{"formula": "rhombohedral Rb₃Al₂GaBi₃H₃", "sg": "#146", "case": "uniaxial strain ε = +2% along [1-100]", "xc": "DSH", "computed smallest direct gap [eV]": 0.935}
{"formula": "YC3O6H3", "sg": "R3m", "xc": "DFT-LDA", "computed smallest direct gap [eV]": 3.875}